{"compound": "HfS2 on MoTeS", "method": "r²SCAN+rVV10", "binding energy per unit area [meV/Å^2]": 15.6, "interlayer spacing [Å]": 3.32, "interface dipole barrier [eV]": -0.00575}
{"compound": "cubic InSb (100) on monoclinic ZrO₂ (111̄)", "method": "r²SCAN+rVV10 with HSE06 band edges", "VBM of InSb relative to ZrO₂ [eV]": 3.96, "CBM of InSb relative to ZrO₂ [eV]": -1.15}
{"compound": "α-In₂Se₃ monolayer (tetrahedral In down) in contact with Rh (100)", "method": "r²SCAN+rVV10 with HSE06 band edges", "remark": "the sheet didn't stay whole; this method failed a lab check: a barrier's change between two contacts, against spectra", "n-type SBH [eV]": 0.0741, "p-type SBH [eV]": 1.46}
{"compound": "monoclinic NbSb₂ (001) on a monoclinic Cu₂GeS₃ (010) substrate", "method": "r²SCAN+rVV10 with HSE06 band edges", "remark": "this method failed a lab check: a barrier's change between two metals on one substrate", "n-type SBH [eV]": 0.309, "p-type SBH [eV]": 0.921}
{"compound": "Sn (100)/SnO₂ (100) stack", "method": "r²SCAN+rVV10", "interfacial separation [Å]": 2.17}
{"compound": "Fm-3m Li2S(111) on P63/mmc MoSe2(0001)", "method": "r²SCAN+rVV10 with HSE06 band edges", "VBM of Li₂S relative to MoSe₂ [eV]": 0.368, "CBM of Li₂S relative to MoSe₂ [eV]": 3.29}
{"compound": "cubic Ir (111) on an orthorhombic Ag₂SiO₃ (001) substrate", "method": "r²SCAN+rVV10 with HSE06 band edges", "remark": "this method failed a lab check: a barrier's change between two metals on one substrate", "n-type SBH [eV]": 1.02, "p-type SBH [eV]": 0.996}
{"compound": "SnSe (100) (Pnma) on orthorhombic CuSbS₂ (001)", "method": "r²SCAN+rVV10 with HSE06 band edges", "VBM of SnSe relative to CuSbS₂ [eV]": 0.739, "CBM of SnSe relative to CuSbS₂ [eV]": 0.0820}
{"compound": "monolayer Bi2Se3 on ZrSiSe", "method": "r²SCAN+rVV10 with HSE06 band edges", "remark": "this method failed a lab check: a barrier's change between two contacts, against spectra", "p-type SBH [eV]": 1.35}
{"compound": "film of orthorhombic perovskite CaMnO₃ (010) on tetragonal K₂HgO₂ (001)", "method": "r²SCAN+rVV10", "W_sep [J/m2]": 1.69, "shortest nearest-neighbour distance across the interface [Å]": 2.04, "potential step due to the interface dipole [eV]": 4.91}
{"compound": "body-centered cubic K (100) on a cubic GaP (100) substrate, coincidence cell 2", "method": "r²SCAN+rVV10 with HSE06 band edges", "remark": "this method failed a lab check: a barrier's change between two metals on one substrate", "n-type SBH [eV]": 1.03, "p-type SBH [eV]": 1.18}
{"compound": "film of hexagonal ScB₂ (101̄1) on trigonal Hf₂N₂S (0001)", "method": "r²SCAN+rVV10", "remark": "this method failed a lab check: work of separation", "W_sep [J/m2]": 2.02}
{"compound": "In₃ZnZr₂", "space_group": "Cmmm", "method": "r2SCAN meta-GGA", "net magnetization [μB/atom]": 0.00}
{"compound": "film of cubic Ge (100) on tetragonal BaTiO₃ (100)", "method": "r²SCAN+rVV10", "W_sep [J/m2]": 1.58, "shortest nearest-neighbour distance across the interface [Å]": 1.97, "potential step due to the interface dipole [eV]": 0.294}
{"compound": "rock-salt LaN", "space_group": "Fm-3m", "method": "r2SCAN meta-GGA", "net magnetization [μB/atom]": 0.00}
{"compound": "Cu₂Sc", "space_group": "I4/mmm", "method": "r2SCAN meta-GGA", "ΔEf [eV atom⁻¹]": -0.24}
{"compound": "hexagonal SrAgP (101̄0) on cubic GaAs (111)B, coincidence cell 2", "method": "r²SCAN+rVV10 with HSE06 band edges", "VBM of SrAgP relative to GaAs [eV]": 0.136, "CBM of SrAgP relative to GaAs [eV]": -0.227}
{"compound": "film of monoclinic Sr₂Ru₃O₁₀ (100) on tetragonal Hf₂Ge (101)", "method": "r²SCAN+rVV10", "W_sep [J/m2]": 3.89, "shortest nearest-neighbour distance across the interface [Å]": 1.91, "interfacial contact potential [eV]": 0.600}
{"compound": "interface of GaSb with Al₀.₆₈₇₅Ga₀.₃₁₂₅As₀.₄₃₇₅Sb₀.₅₆₂₅, (001) orientation, at the in-plane lattice constant of GaSb", "method": "HSE06 + spin-orbit coupling", "CBM of Al₀.₆₈₇₅Ga₀.₃₁₂₅As₀.₄₃₇₅Sb₀.₅₆₂₅ relative to GaSb [eV]": 0.169, "VBM of GaSb relative to Al₀.₆₈₇₅Ga₀.₃₁₂₅As₀.₄₃₇₅Sb₀.₅₆₂₅ [eV]": 0.427, "calculated band gap of GaSb [eV]": 0.589, "calculated band gap of Al₀.₆₈₇₅Ga₀.₃₁₂₅As₀.₄₃₇₅Sb₀.₅₆₂₅ [eV]": 1.19}
{"compound": "film of rock-salt NbN (100) on orthorhombic BaSiN₂ (010)", "method": "r²SCAN+rVV10", "shortest nearest-neighbour distance across the interface [Å]": 2.88, "potential step due to the interface dipole [eV]": 1.43}
{"compound": "Pnma Sb2S3(100) on R-3m Bi2GeTe4(0001)", "method": "r²SCAN+rVV10", "W_sep [J/m2]": 0.226, "shortest nearest-neighbour distance across the interface [Å]": 3.58, "potential step due to the interface dipole [eV]": 0.0647}
{"compound": "orthorhombic CaBr₂ (110) on wolframite-type InNbO₄ (110)", "method": "r²SCAN+rVV10 with HSE06 band edges", "VBM of CaBr₂ relative to InNbO₄ [eV]": 1.47, "CBM of CaBr₂ relative to InNbO₄ [eV]": 2.49}
{"compound": "NiAl (110)/TiO2-ended SrTiO₃ (001) stack", "method": "r²SCAN+rVV10", "remark": "this method failed a lab check: a work of adhesion's change between two substrates", "W_sep [J/m2]": 1.41, "interfacial work of adhesion (bounded above by 2γ of the metal) [J/m2]": 1.41, "contact angle [deg]": 107}
{"compound": "monolayer MoSi2N4 on V(110)", "method": "r²SCAN+rVV10 with HSE06 band edges", "remark": "this method failed a lab check: a barrier's change between two contacts, against spectra", "n-type SBH [eV]": 0.0236, "p-type SBH [eV]": 2.35}